First-principles data

Calculations on lone platinum adatom on suspended monolayer 1H-MoS2 with one Mo and three of its coordinating S atoms missing, cut from the upper surface (relaxed adsorption geometry, approach from above, periodic sheet of 77 atoms) with r2SCAN+rVV10 yield a highest filled level relative to the vacuum (on the atom's side) of -5.74 eV and a lowest empty level relative to the vacuum (on the atom's side) of -5.10 eV.